| crystal | case | method | largest force drawing GeH2 back toward the surface [eV/Å] | outward normal displacement Δz of GeH2 at the force maximum [Å] | off-normal angle of the GeH2 trajectory as it gets clear of the surface [°] | translational kinetic energy of GeH2 parallel to the surface at the moment of escape [eV] | internal kinetic energy of GeH2 at the moment of escape [eV] | kinetic energy E_k of the slab as the GeH2 comes free of the surface [eV] |
|---|---|---|---|---|---|---|---|---|
| slab of Si0.5Ge0.5(100)-(2×1) with each dimer atom capped by a single H and HF subsequently added at an areal density of 1.6 nm⁻² | recoil ejection of GeH2 from the surface, kick along the outward normal to the group GeH2 as a whole, which has 1 Ge-Ge and 1 Ge-Si bonds to the surface and whose Ge lies 1.34 Å below the highest atom, 1.22 nm² cell at 0 K, one trajectory after a recoil of 5.498 eV | r²SCAN molecular dynamics | 3.21 | 1.06 | 4 | 0.00 | 0.03 | 0.82 |